## monoclinic Sc2PuBr6 (space group C2/m)
r2SCAN+rVV10 shifted to the HSE06 gap results
refractive index at 589 nm (at 48° from c): 2.23
refractive index at 589 nm (along b): 1.07
refractive index at 589 nm (at 26° from a): 2.10

## trigonal Sr3ZnRu2O9 (space group P-3m1)
r2SCAN shifted to the HSE06 gap results
refractive index at 589 nm (across c): 2.73
refractive index at 589 nm (along c): 2.79

## dolomite-type barium titanium borate
DFT-r2SCAN results
gap slope with pressure: 10.5 meV/GPa
theoretical gap slope with log volume: -0.91 eV
theoretical least direct gap slope with log volume: -0.53 eV
hydrostatic bulk modulus: 86.4 GPa

## tetragonal MnTiMoO6 (space group P4_2nm)
r2SCAN+U results
gap slope with pressure: 20.4 meV/GPa
theoretical gap slope with log volume: -4.42 eV
theoretical least direct gap slope with log volume: -4.42 eV
log moment slope with log volume: 0.39
hydrostatic bulk modulus: 217 GPa

## orthorhombic TiAl5 (space group Cmmm)
DFT-r2SCAN results
interband ε2 (0.5 eV): 77
interband ε2 (0.75 eV): 51
interband ε2 (1 eV): 55
interband ε2 (1.25 eV): 51
interband ε2 (1.5 eV): 36
interband ε2 (2 eV): 31

## tetragonal Sc2CoZn (space group P4/mmm)
DFT-r2SCAN results
bulk modulus: 88 GPa

## tetragonal La2ZrPd9 (space group P4/mmm)
DFT-r2SCAN results
electrons per atom (filled shells, La 5d): 2.2
band centre from the Fermi level (filled shells, La 5d): -3.08 eV
electrons per atom (filled shells, La 4f): 0.3
band centre from the Fermi level (filled shells, La 4f): -2.63 eV
electrons per atom (filled shells, Zr 4d): 2.7
band centre from the Fermi level (filled shells, Zr 4d): -3.28 eV

## cubic Rh2CuSb (space group Fm-3m)
DFT-r2SCAN results
site moments (Rh): 0.11 μB

## tetragonal CsK2FeH6 (space group I4/mmm)
DFT-r2SCAN results
electron density of states mass: 4.5 m_e
effective density of conduction states at 300 K: 2.4e+20 per cm³
distance to the next conduction band of its spin: 0.20 eV
hole density of states mass: 38 m_e
effective density of valence states at 300 K: 5.8e+21 per cm³
distance to the next valence band of its spin: 0.00 eV

## Heusler Ir2MnAl (space group Fm-3m)
DFT-r2SCAN results
nearest neighbours (Ir–Al): 2.61 Å
nearest neighbours (Ir–Mn): 2.61 Å

## orthorhombic Y3Au2In2 (space group Cmmm)
DFT-r2SCAN results
electrons per atom (filled shells, In 5p): 2.3
band centre from the Fermi level (filled shells, In 5p): -2.08 eV

## tetragonal Mg30CoVO32 (space group P4/mmm)
r2SCAN+U results
net moment: 0.00 μB per atom

## monoclinic TlBi2PuO8 (space group C2/m)
r2SCAN shifted to the HSE06 gap results
refractive index at long wavelengths: 2.69
electronic permittivity: 7.21
refractive index at 589 nm: 2.30
birefringence at long wavelengths: 0.448
birefringence at 589 nm: 0.677
onset of direct absorption at 1 per μm: 1.34 eV

## cubic LaRuSn3 (space group Pm-3n)
DFT-r2SCAN results
mean Bader basin volume (La): 22.6 Å³
mean Bader basin volume (Ru): 21.3 Å³
mean Bader basin volume (Sn): 24.8 Å³

## tetragonal Sr2AgAl3Ge4 (space group P-4m2)
DFT-r2SCAN results
field gradient Vzz (Sr): -1.07 ×10²¹ V/m²
field gradient's asymmetry (Sr): 0.57
quadrupole coupling size (Sr): 7.90 MHz
highest NQR line (Sr): 1.28 MHz
field gradient Vzz (Ag): -2.60 ×10²¹ V/m²
field gradient's asymmetry (Ag): 0.00

## monoclinic YbCu2Mo3O12 (space group P2_1/m)
r2SCAN+U results
unscreened plasma energy of free electrons: 0.26 eV
least unscreened plasma energy over polarisations: 0.15 eV
lowest plasmon: 11.73 eV
sunlight absorbed by an opaque piece: 84 %
daylight through a 10 nm film: 87 %
width of hyperbolic range: 0.00 eV